Simulation summary

According to LDA on r2SCAN+rVV10 geometries, an antipolar Pbca HfO2 (001) slab in vacuum (8 cation layers) (indices based on a 10.0 × 5.2 × 5.0 Å unit cell, bare surfaces) (remark: not checked against measurements) has a surface formation energy (mean of both faces) of 2.0 J/m2, an energy above the bulk monoclinic (P21/c) polymorph of 437.5 meV per cation, a bulk energy difference ΔE, parent phase minus monoclinic (P21/c) phase of 28.9 meV per cation and an abs. face-to-face vacuum-level offset of 0.00 eV.